With PBEsol, we obtain for calcium rhodium antimonide (Ca₂Rh₃Sb) (R-3m) (face: (0 0 1)) a surface energy of the most stable (001) termination of 0.64 J m-2 and a (001) work function for the energetically most favorable termination of 2.92 eV.

Calculations on LaFeGe (P-1) (face: (0 0 1)) with r2SCAN yield a surface energy of the most stable (001) termination of 0.72 J m-2 and a (001) work function for the energetically most favorable termination of 2.63 eV.

Calculations on Lu₄GeSe₃ (I4/mmm) (face: (0 0 1)) with r2SCAN yield a surface energy of the most stable (001) termination of 0.48 J m-2 and a (001) work function for the energetically most favorable termination of 3.05 eV.

With r2SCAN, we obtain for zinc-blende BePo (F-43m) a surface energy of the most stable (001) termination of 0.354 J m-2.

Calculations on calcium iron oxide (Ca₄Fe₉O₁₇) (C2) (face: (0 0 1)) with r2SCAN yield a surface energy of the most stable (001) termination of 1.05 J m-2 and a (001) work function for the energetically most favorable termination of 4.69 eV.

Calculations on Ag₂ZnSiSe₄ (I-4) (face: (0 0 1)) with r²SCAN+rVV10 yield a surface energy of the most stable (001) termination of 0.50 J m-2 and a (001) work function for the energetically most favorable termination of 5.83 eV.

Calculations on lanthanum oxytelluride (La₂O₂Te) (I4/mmm) with r²SCAN+rVV10 yield a surface energy of the most stable (001) termination of 0.886 J m-2.

With r2SCAN, we obtain for ZrGe₂O₆ (P-31m) (face: (0 0 1)) a surface energy of the most stable (001) termination of 1.48 J m-2.

With r²SCAN+rVV10, we obtain for intermetallic Ba₂Zn₃Ga₅ (P-4m2) (face: (0 0 1)) a surface energy of the most stable (001) termination of 0.48 J m-2 and a (001) work function for the energetically most favorable termination of 2.16 eV.

Calculations on B3 magnesium monosulfide with r2SCAN yield a surface energy of the most stable (001) termination of 1.122 J m-2.

With r²SCAN+rVV10, we obtain for CaWO4 (I41/a) a surface energy of the most stable (001) termination of 0.754 J m-2.

With r²SCAN+rVV10, we obtain for zinc beryllium oxide (Zn₃BeO₄) (I-42m) a surface energy of the most stable (001) termination of 2.083 J m-2.

With r²SCAN+rVV10, we obtain for zinc blende aluminium nitride a surface energy of the most stable (001) termination of 4.183 J m-2.

With r2SCAN, we obtain for niobium aluminum carbide (Nb₄AlC₃) (P6₃/mmc) (face: (0 0 1)) a surface energy of the most stable (001) termination of 2.20 J m-2 and a (001) work function for the energetically most favorable termination of 4.27 eV.

Calculations on BaAgSeF (P4/nmm) with r²SCAN+rVV10 yield a surface energy of the most stable (001) termination of 0.793 J m-2.

With r²SCAN+rVV10, we obtain for boron nitride (BN) (F-43m) a surface energy of the most stable (001) termination of 5.598 J m-2.